Formula & Space group & Functional & Remark & Formation energy [eV/atom] \\
\hline
AuPdIn & F-43m & DFT-PBEsol & - & -0.1 \\
ZrNbSi2 & P21/m & BLYP & doubtful: it includes the strain energy of another functional's geometry & -0.5 \\